Cl<sub>N</sub> (site 2 of 2) in Hf<sub>2</sub>TiN<sub>3</sub> in C2/m, No. 12 (1 in every 15 substituted) was studied in optB86b-vdW (remark: doubtful: it includes the strain energy of another functional's geometry), where its substitution energy equals 4.86 eV. Sn<sub>Al</sub> in zinc aluminate in I4<sub>1</sub>/amd, No. 141 (1 in every 8 substituted) was studied in PBE (remark: doubtful), where its substitution energy equals 6.22 eV. Within LDA, Ti<sub>Bi</sub> in Li<sub>2</sub>NbBiO<sub>6</sub> in R3, No. 146 (1 in every 4 substituted) (remark: doubtful) is found to have a substitution energy of -5.84 eV. Br substituting for Te in ZrGeTe in P4/nmm (1 in 8) was studied in PBE, where its substitution energy equals -0.04 eV. Within r2SCAN+D3(BJ), O substituting for N (next to 6 Ta) in TaWN2 in Pmm2 (1 in 12) (remark: doubtful: it includes the strain energy of another functional's geometry) is found to have a substitution energy of 0.03 eV. As<sub>S</sub> in HgCdSTe in P-4m2, No. 115 (1 in every 8 substituted) was studied in PBE, where its substitution energy equals 1.25 eV. Cu<sub>Al</sub> in CsCl-type AlRh (1 in every 16 substituted) was studied in PBE, where its substitution energy equals 1.34 eV. Within MACE-MPA-0 (machine-learned potential), O<sub>N</sub> (next to 6 Nb) in ordered Ta<sub>0.25</sub>Nb<sub>0.75</sub>N in Cm, No. 8 (1 in every 12 substituted) is found to have a substitution energy of -0.62 eV. Within PET-OMat-S (machine-learned potential), As<sub>Se</sub> in Mg<sub>2</sub>SnZn<sub>3</sub>S<sub>3</sub>Se<sub>3</sub> in P31m, No. 157 (1 in every 9 substituted) is found to have a substitution energy of 1.26 eV. I<sub>Te</sub> (site 3 of 6) in a sheet of BiSb<sub>3</sub>Te<sub>6</sub> (1 in every 18 substituted) was studied in PET-MAD-S 1.6 (machine-learned potential), where its substitution energy equals -0.15 eV. Within PET-OMat-S (machine-learned potential), Sb<sub>Ge</sub> (next to 3 Ge and 1 Si) in Ge<sub>2</sub>Si in Pmn2<sub>1</sub>, No. 31 (1 in every 16 substituted) is found to have a substitution energy of 0.67 eV. Within PET-MAD-S 1.6 (machine-learned potential), Ge<sub>In</sub> (site 2 of 2) in In<sub>2</sub>GaP<sub>3</sub> in P3m1, No. 156 (1 in every 8 substituted) is found to have a substitution energy of 0.83 eV. Within r2SCAN, Cd<sub>Hg</sub> (next to 4 Te) in Hg<sub>3</sub>STe<sub>2</sub> in P3m1, No. 156 (1 in every 12 substituted) is found to have a substitution energy of -0.71 eV. C<sub>P</sub> in Li<sub>2</sub>Zn<sub>2</sub>PAs in R3m, No. 160 (+1.2% equibiaxial strain in (0001) ∥ cubic {111}, replacing 1 in every 4) was studied in PBE, where its substitution energy equals 3.72 eV. Within MACE-MPA-0 (machine-learned potential), Ta substituting for Ti (site 1 of 2) in Ti4Co4SbAs3 in P-43m (1 in 8) is found to have a substitution energy of 1.19 eV. Sb<sub>Sn</sub> in TiSn<sub>3</sub>S<sub>8</sub> in R-3m, No. 166 (1 in every 12 substituted) was studied in PET-MAD-S 1.6 (machine-learned potential), where its substitution energy equals 0.72 eV. P substituting for Si (site 1 of 3) in SnSiC2 in P3m1 (1 in 9) was studied in PBEsol, where its substitution energy equals 1.82 eV. Sn<sub>Bi</sub> in LuBiAl<sub>2</sub>O<sub>6</sub> in R3, No. 146 (1 in every 4 substituted) was studied in r2SCAN, where its substitution energy equals 0.42 eV. Na<sub>Li</sub> in LiAgIn<sub>2</sub>Te<sub>4</sub> in I-4, No. 82 (1 in every 4 substituted) was studied in PBE+D3 (remark: doubtful: it includes the strain energy of another functional's geometry), where its substitution energy equals 0.36 eV. Hf<sub>Ti</sub> in fcc titanium (1 in every 27 substituted) was studied in PBEsol (remark: doubtful: it includes the strain energy of another functional's geometry), where its substitution energy equals 0.22 eV. Within LDA, Nb<sub>Ta</sub> in tantalum monophosphide in I4<sub>1</sub>md, No. 109 (1 in every 18 substituted) (remark: doubtful: it includes the strain energy of another functional's geometry) is found to have a substitution energy of -0.16 eV. Within PBEsol, In<sub>Mg</sub> (next to 3 S and 1 Se) in ordered MgS<sub>0.5</sub>Se<sub>0.5</sub> in R3m, No. 160 (1 in every 14 substituted) is found to have a substitution energy of 2.57 eV. Within LDA, Mo<sub>Hf</sub> in cubic Laves phase HfZn<sub>2</sub> (1 in every 8 substituted) (remark: doubtful: it includes the strain energy of another functional's geometry) is found to have a substitution energy of 0.31 eV. As<sub>Sb</sub> in rhombohedral elemental antimony in R-3m, No. 166 (1 in every 32 substituted) was studied in PET-OMAD-S (machine-learned potential), where its substitution energy equals 0.08 eV.